Calculated properties

HISS+SOC run on Ti3TaNb2W3Al3 (space group Imm2), (001)-plane biaxial strain: -1% finished: energy difference ΔE with respect to the unstrained lattice = 2.533 meV atom⁻¹, average in-plane stress (tensile positive) = -2.460 GPa
DFT (PBEsol) run on CdZnSnSe4 (space group I-4), (001)-plane biaxial strain: -1% finished: energy difference ΔE with respect to the unstrained lattice = 0.763 meV atom⁻¹, average in-plane stress (tensile positive) = -0.473 GPa
r2SCAN+rVV10 run on α-GeS, +3% shear deformation between [010] and [100] finished: energy difference ΔE with respect to the unstrained lattice = 1.462 meV atom⁻¹, τ = 0.732 GPa
HSE06 hybrid DFT run on ordered Sn0.4Ge0.2Si0.4 (space group R-3m), (0001)-plane biaxial strain: +0.8% finished: energy difference ΔE with respect to the unstrained lattice = 1.428 meV atom⁻¹, average in-plane stress (tensile positive) = 1.105 GPa
MEAM (force field) run on L10 VPt, (001)-plane biaxial strain: -1% finished: energy difference ΔE with respect to the unstrained lattice = 5.907 meV atom⁻¹, average in-plane stress (tensile positive) = -6.249 GPa
MACE-MPA-0 (machine-learned potential) run on MgV2O6 (space group C2/m), uniaxial [100] strain of -1.2% (remark: doubtful: a label or description may not fit the structure that was computed) finished: energy difference ΔE with respect to the unstrained lattice = 0.285 meV atom⁻¹, axial stress under uniaxial loading (tensile positive) = -0.474 GPa
TM run on TaInS2 (space group P-6m2), ε = +2.4% along [0001], all other strain components zero (remark: doubtful) finished: energy difference ΔE with respect to the unstrained lattice = 5.165 meV atom⁻¹
DFT (PBEsol) run on PtS (space group P42/m), uniaxial [110] strain of -3% finished: energy difference ΔE with respect to the unstrained lattice = 6.808 meV atom⁻¹, axial stress under uniaxial loading (tensile positive) = -4.240 GPa
rVV10 run on rhombohedral graphite (C), uniaxial [11-20] strain of -2% finished: energy difference ΔE with respect to the unstrained lattice = 11.64 meV atom⁻¹, axial stress under uniaxial loading (tensile positive) = -21.23 GPa
PET-MAD-S 1.6 (machine-learned potential) run on ordered GeS0.5Te0.5 (space group Cm), (001)-plane biaxial strain: +1% (remark: doubtful: it relaxed to a cell whose proportions differ from the given one's by over 8%) finished: energy difference ΔE with respect to the unstrained lattice = 0.739 meV atom⁻¹, average in-plane stress (tensile positive) = 0.453 GPa
GFN1-xTB (tight binding) run on Ga4Al2P3As3 (space group P-4m2), +4.5% uniaxial strain along [100] finished: energy difference ΔE with respect to the unstrained lattice = 11.19 meV atom⁻¹, axial stress under uniaxial loading (tensile positive) = 3.493 GPa
DFT (PBEsol) run on BaHfV2O8 (space group P-3m1), (10-10)-plane biaxial strain: +1% finished: energy difference ΔE with respect to the unstrained lattice = 1.010 meV atom⁻¹, average in-plane stress (tensile positive) = 0.979 GPa